Simulation summary

RPBE//r²SCAN+rVV10 predicts that the ligand transfer F* + AlCl2(CH3) → Cl* + AlFCl(CH3), which hands Cl to a top Zr atom (originally bonded to 5 F and 3 O) on fluorinated monoclinic ZrO2(-111), with 18.0 F per nm² (1.33 nm² cell) (remark: r2SCAN+rVV10 missed its lab check on barriers; a higher saddle may lie on the way; the barrier may be largely the molecule's release from another site; the starting site has a lower form; the surface is metastable, as it has a lower form) has an activation barrier (from the adsorbed state) of 0.26 eV, a transition-state energy (relative to the separated reactants) of 0.24 eV and a reverse barrier (from the adsorbed products) of 0.06 eV.
r²SCAN+rVV10 predicts that the reaction SiH3(g) + H* → SiH4(g) (abstraction by a radical) at a surface Si atom that is rebonded to a step on H-terminated Si(001)-(2×1) with rebonded SB steps (4.73 nm² cell) (remark: this method missed its lab check on barriers; a barrierless path may exist; the surface has already gained unpaired spins) has an activation barrier (from the adsorbed state) of 0.55 eV.
rev-vdW-DF2//r²SCAN+rVV10 predicts that the etch step *Cu + *OH + HBr(g) → *Cu-Br + H2O(g) (HBr turning OH into H2O; once the site has reacted with 1 HBr) on uncovered Cu2O (111) crystal face (1.24 nm² cell) (remark: not checked against measurements; a barrierless path may exist; a higher saddle may lie on the way; the saddle covers only a later part of the step; the surface is metastable, as it has a lower form) has an activation barrier (from the adsorbed state) of 0.25 eV, a transition-state energy (relative to the separated reactants) of -0.53 eV and an overall barrier (largest rise from any state to a later one, desorption included) of 0.62 eV.
r²SCAN on r²SCAN+rVV10 geometries predicts that the reaction Si-O + NH3 → Si-NH2 + H-O of one molecule with one Si-O bond in La2Si2O7 in the amorphous state (at one 1.71 Å bond picked as typical, with the attacked Si bonded to 4 O, and the leaving O to 2 Si and 1 La at angles of 88° and 127° to the bond) (remark: barely checked against measurements; a learned potential made the glass; other bonds change too; probably about 0.2 eV too low, to judge by coupled cluster on molecules; the search is unsure in glasses with a metal; the highest of 2 saddles; includes the molecule's move from another atom, where it may react more easily; a higher saddle may lie on the way) has an activation barrier (from the molecule's lowest state beside the bond) of 1.53 eV.
rev-vdW-DF2//r²SCAN+rVV10 predicts that the reaction N-ZrCl2(NH2)* + NH3 → N-ZrCl(NH2)2* + HCl (co-reactant's ligand exchange; following N-H* + ZrCl4 → N-ZrCl3* + HCl and then N-ZrCl3* + NH3 → N-ZrCl2(NH2)* + HCl; the grafted Zr is bonded to one N and three NH2 of the surface) on β-Si3N4(0001) with respective NH2 and NH surface densities of 6.0 and 6.0 nm⁻² (1.50 nm² cell) (remark: r2SCAN+rVV10 missed its lab check on barriers) has an activation barrier (from the adsorbed state) of 0.97 eV, a transition-state energy (relative to the separated reactants) of 0.51 eV, a reverse barrier (from the adsorbed products) of 0.90 eV and an overall barrier (largest rise from any state to a later one, desorption included) of 1.76 eV.
r²SCAN+rVV10 gives the reaction O-AlEt2* + O3 → O-AlEt(CH2CH2-OOOH)* (oxidant's insertion; following O-H* + AlEt3 → O-AlEt2* + C2H6; the grafted Al is bonded to one O and one OH of the surface) on hydroxylated α-Al2O3(0001), with 15.3 bridging OH per nm² (1.37 nm² cell) (remark: not checked against measurements; a barrierless path may exist; a lower path may exist; its electronic state is in doubt; one determinant describes ozone poorly) an activation barrier (from the adsorbed state) of 0.21 eV.
ωB97M-V//r²SCAN+rVV10 predicts that the reaction O-H* + Si2Cl6 → O-Si(SiCl3)Cl2* + HCl (first ligand exchange; SiCl3 = trichlorosilyl) on hydroxylated TiO2 (anatase) (001), 4.7 terminal OH/nm^2 (1.28 nm² cell) (remark: r2SCAN+rVV10 missed its lab check on barriers; other bonds change too; the saddle may be that of another motion) has an activation barrier (largest rise from a minimum to a saddle) of 0.52 eV, a transition-state energy (relative to the separated reactants) of -0.20 eV and a reverse barrier (from an intermediate) of 0.49 eV.
rev-vdW-DF2//r²SCAN+rVV10 gives the ligand transfer O* + COCl2 → O-COCl* + Cl*, which hands Cl to a top Hf atom (originally bonded to 6 O) on m-HfO2(-111), clean surface (1.31 nm² cell) (remark: not checked against measurements; a lower path may exist; the saddle may be that of another motion) an activation barrier (from the adsorbed state) of 0.17 eV, a transition-state energy (relative to the separated reactants) of -0.55 eV, a reverse barrier of 1.94 eV and an overall barrier (largest rise from any state to a later one) of 0.17 eV.
r²SCAN+rVV10 gives the reaction O-SiHCl2* + OH → O-SiCl2* + H2O (hydrogen abstraction by a radical; following O-H* + SiHCl3 → O-SiHCl2* + HCl; the grafted Si is bonded to one O of the surface) on α-cristobalite SiO2(101) with 4.9 single silanols per nm² (1.63 nm² cell) (remark: not checked against measurements; a higher saddle may lie on the way; depends by tenths of an eV on whether the radical is hydrogen-bonded; depends on whether the radical takes a hydrogen bond; the saddle covers only a later part of the step) an activation barrier (from the start of the path) of 1.14 eV and a transition-state energy (relative to the separated reactants) of -0.52 eV.
HSE06-D3(BJ)//r²SCAN+rVV10 gives the reaction CBr4(g) → CBr3* + Br* (dissociative adsorption; CBr3 goes to the P atom and Br to the In atom) at two top atoms that face each other across a trough (bare In and bare P) on clean InP(110) (1.47 nm² cell) (remark: r2SCAN+rVV10 missed its lab check on barriers) an activation barrier (largest rise from a minimum to a saddle) of 0.71 eV, a transition-state energy (relative to the separated reactants) of -0.16 eV and an overall barrier (largest rise from any state to a later one) of 0.71 eV.
rev-vdW-DF2//r²SCAN+rVV10 gives the ligand transfer F* + SOCl2 → Cl* + SOFCl, which hands Cl to a top Al atom (originally bonded to 5 F) on α-AlF3(01-12) at its fivefold site (1.92 nm² cell) (remark: r2SCAN+rVV10 missed its lab check on barriers; a higher saddle may lie on the way; a lower path may exist; the barrier may be largely the molecule's release from another site) an activation barrier (from the adsorbed state) of 1.44 eV, a transition-state energy (relative to the separated reactants) of 0.19 eV and a reverse barrier (from the adsorbed products) of 0.11 eV.
r²SCAN on r²SCAN+rVV10 geometries predicts that the reaction Si-O + HBr → Si-Br + H-O of one molecule with one Si-O bond in non-crystalline SiOCN with 11 atom % H (represented by Si40O40N18C10H14) (at the bond with the lowest transition state found) (remark: barely checked against measurements; the glass is a bond-switching model; probably about 0.2 eV too low, to judge by coupled cluster on molecules) has an activation barrier (from the molecule's lowest state beside the bond) of 0.92 eV.
r²SCAN+rVV10 predicts that the etch step CCl4(g) → CCl3 (on 2 Al) + Cl (on 1 Al), where the CCl3 is held only through its Cl, with no bond from its C to the surface (CCl4 breaking its C-Cl bond) on uncovered AlN (10-10) crystal face (0.93 nm² cell) (remark: not checked against measurements) has an activation barrier (from the adsorbed state) of 0.26 eV and a transition-state energy (relative to the separated reactants) of -0.70 eV.
r²SCAN+rVV10 gives the etch step (*GeH)(*Si)2Si(OH) + HF(g) + H2O(g) → (*GeH)(*Si)2SiF + H2O(g) + H2O(g) (HF replacing OH, with H2O as the proton's relay) on Si0.5Ge0.5(100), with OH on each dimer's Si and H on its Ge, on alternate sides of the row (at the Si that starts bonded to O at 1.66, Si at 2.35, Si at 2.36 and Ge at 2.47 Å, whose 1.66 Å bond breaks, 1.22 nm² cell) (remark: this method missed its lab check on barriers; one random arrangement of the alloy; the saddle covers only part of the step) an activation barrier (from the adsorbed state) of 0.63 eV, a transition-state energy (relative to the separated reactants) of -0.76 eV, a reverse barrier (from the adsorbed products) of 0.56 eV and an overall barrier (largest rise from any state to a later one, desorption included) of 1.00 eV.
RPBE//r²SCAN+rVV10 predicts that the etch step (*Ge)(*GeH)2Ge• + CCl4(g) → (*Ge)(*GeH)2GeCl + CCl3(g) (the dangling bond taking Cl from CCl4) on H-terminated Ge(110) (one H per surface Ge atom) (1.36 nm² cell) (remark: r2SCAN+rVV10 missed its lab check on barriers; semilocal DFT tends to lower or remove radicals' barriers) has an activation barrier (from the adsorbed state) of 0.05 eV, a transition-state energy (relative to the separated reactants) of 0.23 eV, a reverse barrier (from the adsorbed products) of 0.78 eV and an overall barrier (largest rise from any state to a later one, desorption included) of 0.23 eV.
ωB97M-V//r²SCAN+rVV10 predicts that the ligand transfer F* + SiHCl(CH3)2 → Cl* + SiHF(CH3)2, which hands Cl to a top Y atom (originally bonded to 3 O and 3 F) on Y2O3(111) (bixbyite, Ia-3, fluorinated surface, 3.1 F/nm²) (1.94 nm² cell) (remark: r2SCAN+rVV10 missed its lab check on barriers; the reagent may bind far more strongly at the surface's O) has an activation barrier (from the adsorbed state) of 1.07 eV and an overall barrier (largest rise from any state to a later one, desorption included) of 1.07 eV.